formula & symmetry & case & functional & result \\
\hline
Cs$_{2}$CaCd$_{2}$Se$_{4}$ & C2/m & -3% biaxial strain in the (010) plane, other dimensions held & r2SCAN & mean distance to the nearest neighbour 2.867 Å; shortest distance from Cd to its first shell of neighbours 2.564 Å; longest distance from Cd to its first shell of neighbours 2.754 Å \\
CoPdSi & F$\bar{4}$3m & on the lattice of IrPdSi & r2SCAN & mean distance to the nearest neighbour 2.440 Å; mean distance from the Co site to its 4 nearest neighbours 2.440 Å \\
SnSeTe & P-3m1 & on the lattice of PtSeTe & rVV10 & mean distance to the nearest neighbour 2.824 Å; mean distance from the Sn site to its 6 nearest neighbours 2.824 Å \\
Ti$_{6}$HfSiC$_{4}$ & P$\bar{6}$m2 & on the lattice of Ti6AlSiC4 & r2SCAN & mean distance to the nearest neighbour 2.218 Å; mean distance from the Hf site to its 12 nearest neighbours 3.045 Å \\
Ti2As & P4/nmm & on the lattice of Sc2As & r2SCAN & mean distance to the nearest neighbour 2.810 Å; mean distance from the Ti site to its first shell of neighbours 2.844 Å \\
η-AuSn4 & Ccce & +1.6% biaxial strain in the (001) plane, other dimensions held & r2SCAN & mean distance to the nearest neighbour 2.909 Å; shortest distance from Au to its first shell of neighbours 2.909 Å; longest distance from Au to its first shell of neighbours 2.928 Å \\
Cu$_{2}$In$_{2}$Sn & P$\bar{3}$m1 & on the lattice of Rh2In2Sn & r2SCAN & mean distance to the nearest neighbour 2.698 Å; mean distance from the Cu site to its 11 nearest neighbours 2.869 Å \\
CaGeO3 & Pm-3m & on the lattice of CaSiO3 & r2SCAN & mean distance to the nearest neighbour 1.933 Å; mean distance from the Ge site to its 6 nearest neighbours 1.785 Å \\
VPd$_{2}$Au & P4/mmm & on the lattice of VPd2Cu & r2SCAN & mean distance to the nearest neighbour 2.602 Å; mean distance from the Au site to its 12 nearest neighbours 2.751 Å \\
A15 Nb$_{3}$Au & - & +1% biaxial strain in the (110) plane, other dimensions held & r2SCAN & mean distance to the nearest neighbour 2.699 Å; shortest distance from Nb to its first shell of neighbours 2.617 Å; longest distance from Nb to its first shell of neighbours 3.229 Å \\
CdRhNiHg & F-43m & on the lattice of CdRhNiIn & r2SCAN & mean distance to the nearest neighbour 2.731 Å; mean distance from the Hg site to its 8 nearest neighbours 2.731 Å \\
MgCdSSe & P3m1 & +3% biaxial strain in the (0001) plane, other dimensions held & r2SCAN & mean distance to the nearest neighbour 2.600 Å; shortest distance from Mg to its first shell of neighbours 2.573 Å; longest distance from Mg to its first shell of neighbours 2.628 Å \\
Mg5S2Te3 & I-4m2 & +3.6% shear strain between [110] and [001] & r2SCAN & mean distance to the nearest neighbour 2.628 Å; shortest distance from Mg to its first shell of neighbours 2.485 Å; longest distance from Mg to its first shell of neighbours 2.785 Å \\
Mg2Sc2Cu3Zn & P-4m2 & on the lattice of Mg2Sc2Au3Zn & r2SCAN & mean distance to the nearest neighbour 2.852 Å; mean distance from the Cu site to its 8 nearest neighbours 2.860 Å \\
Cd5ZnSSe5 & R3 & +1% biaxial strain in the (0001) plane, other dimensions held & HSE06 & mean distance to the nearest neighbour 2.551 Å; shortest distance from Cd to its first shell of neighbours 2.555 Å; longest distance from Cd to its first shell of neighbours 2.687 Å \\
Ti$_{4}$TaRh$_{3}$ & P4/mmm & on the lattice of Ti4TaCu3 & r2SCAN & mean distance to the nearest neighbour 2.693 Å; mean distance from the Rh site to its 12 nearest neighbours 2.728 Å \\
Si$_{7}$Ge$_{9}$ & P3m1 & +2.4% uniaxial strain along [0001], other dimensions held & r2SCAN & mean distance to the nearest neighbour 2.416 Å; shortest distance from Si to its first shell of neighbours 2.396 Å; longest distance from Si to its first shell of neighbours 2.458 Å \\
ScMnPt$_{2}$ & I4/mmm & on the lattice of TiMnPt2 & r2SCAN & mean distance to the nearest neighbour 2.741 Å; mean distance from the Sc site to its 12 nearest neighbours 2.767 Å \\
Cs2SF4Cl2 & I4/m & on the lattice of Cs2SeF4Cl2 & r2SCAN & mean distance to the nearest neighbour 2.229 Å; mean distance from the S site to its 4 nearest neighbours 1.825 Å \\
MgSnBr6 & R-3 & +3% biaxial strain in the (0001) plane, other dimensions held & r2SCAN & mean distance to the nearest neighbour 2.664 Å; shortest distance from Sn to its first shell of neighbours 2.655 Å; longest distance from Sn to its first shell of neighbours 2.655 Å \\
Mg2InNbO6 & R3 & on the lattice of Mg2LaNbO6 & PBEsol & mean distance to the nearest neighbour 2.030 Å; mean distance from the In site to its 3 nearest neighbours 2.121 Å \\
BeHgMg₂Te₆Zn₂ & C2, No. 5 & +6.75% shear deformation between [100] and [010] & r2SCAN & mean distance to the nearest neighbour 2.609 Å; shortest distance from Te to its first shell of neighbours 2.451 Å; longest distance from Te to its first shell of neighbours 2.856 Å \\
CoIrAg & I4mm & on the lattice of CoNiAg & r2SCAN & mean distance to the nearest neighbour 2.514 Å; mean distance from the Ir site to its 12 nearest neighbours 2.637 Å \\
SnSi$_{2}$Ge$_{3}$ & Cm & +2% biaxial strain in the (001) plane, other dimensions held & r2SCAN & mean distance to the nearest neighbour 2.460 Å; shortest distance from Sn to its first shell of neighbours 2.621 Å; longest distance from Sn to its first shell of neighbours 2.688 Å \\
ScWN3 & P21/m & on the lattice of YWN3 & r2SCAN & mean distance to the nearest neighbour 1.946 Å; mean distance from the Sc site to its 6 nearest neighbours 2.338 Å \\
SrAu$_{2}$Sn$_{2}$ & I4/mmm & on the lattice of SrAu2Al2 & r2SCAN & mean distance to the nearest neighbour 2.762 Å; mean distance from the Sn site to its 4 nearest neighbours 2.676 Å \\
Si$_{3}$GeSn$_{2}$ & I$\bar{4}$m2 & +3% biaxial strain in the (001) plane, other dimensions held & r2SCAN & mean distance to the nearest neighbour 2.571 Å; shortest distance from Sn to its first shell of neighbours 2.625 Å; longest distance from Sn to its first shell of neighbours 2.627 Å \\
CsCl$_{2}$ & C2/m & on the lattice of CsBr2 & PBEsol & mean distance to the nearest neighbour 2.801 Å; mean distance from the Cl site to its first shell of neighbours 2.468 Å \\
LaYInAl & F$\bar{4}$3m & on the lattice of LaYInZn & r2SCAN & mean distance to the nearest neighbour 3.274 Å; mean distance from the Al site to its 8 nearest neighbours 3.274 Å \\
HfZrPd$_{2}$ & Pmmm & on the lattice of HfZrAu2 & PBEsol & mean distance to the nearest neighbour 2.937 Å; mean distance from the Pd site to its 12 nearest neighbours 2.988 Å \\
Al$_{3}$GaC$_{2}$O$_{2}$ & Fmm2 & +1.6% uniaxial strain along [010], other dimensions held & r2SCAN & mean distance to the nearest neighbour 1.917 Å; shortest distance from Ga to its first shell of neighbours 1.907 Å; longest distance from Ga to its first shell of neighbours 1.907 Å \\
Pt$_{8}$Pd$_{2}$ZnHg & I4/mmm & on the lattice of Pt8Ni2ZnHg & r2SCAN & mean distance to the nearest neighbour 2.729 Å; mean distance from the Pd site to its 12 nearest neighbours 2.734 Å \\